{"compound": "AgCdTiNbO6", "space_group": "No. 146", "method": "DFT-HSE06", "remark": "without LO-TO splitting", "top zone-centre optical mode [cm^-1]": 860}
{"compound": "DyMgPdAg", "space_group": "F-43m", "method": "DFT-r2SCAN", "phonon-limited resistivity at 300 K along the most conductive direction (r2SCAN) [μΩ-cm]": 20.94, "resistivity anisotropy ρ_max/ρ_min (r2SCAN)": 1.00, "phonon contribution to the resistivity at 77 K (Ziman formula, r2SCAN meta-GGA) [μΩ-cm]": 4.71, "temperature coefficient of resistivity (TCR) due to electron-phonon scattering at 300 K, calculated with r2SCAN [% per K]": 0.341, "Drude relaxation time at 300 K (r2SCAN) [fs]": 6.1, "unscreened plasma frequency ωp from the r²SCAN functional [eV]": 6.17}
{"compound": "zinc beryllium telluride ZnBe4Te5", "space_group": "No. 160", "system": "temperature: 300", "method": "Boltzmann equation in PET-MAD, on a structure that the potential relaxed and DFT didn't", "relative weight of the Wigner coherence term in κ_lat at 300 K (BTE with an ML interatomic potential) [%]": 0.00, "four-phonon scattering fraction for heat-carrying phonons at 300 K (BTE, MLIP) [%]": 10.0, "phonon MFP at 50% of cumulative κL at 300 K from the Boltzmann transport equation with an MLIP [nm]": 142.8, "lattice thermal conductivity along the a axis at 300 K from the Boltzmann transport equation with a machine learning interatomic potential [W m⁻¹ K⁻¹]": 33.62, "MLIP-based phonon thermal conductivity in the b direction at 300 K from Boltzmann transport theory [W m⁻¹ K⁻¹]": 33.62, "κL along c at 300 K (MLIP-BTE) [W m⁻¹ K⁻¹]": 18.45}
{"compound": "Hg2SO4", "space_group": "P2/c", "method": "r2SCAN+rVV10", "compression modulus [GPa]": 49}